Computed values

DFT-PBE predicts that a D0c AlPt3(101) slab (4.5-Å-thick slab) has a mean density of states in a window of roughly ±0.2 eV centred on E_F of 0.850 states/eV per atom.
PBE+D3(BJ) predicts that a neutral S monovacancy (next to 2 Hf and 1 Ti) in ordered Hf0.25Ti0.5Zr0.25S2 (P2/m) (24-atom supercell) (remark: doubtful: the moment doesn't fit the electron count, so bands are partly filled on this k-mesh) has a cell spin magnetic moment of 1.102 μB and a largest atomic spin magnetic moment of 0.308 μB.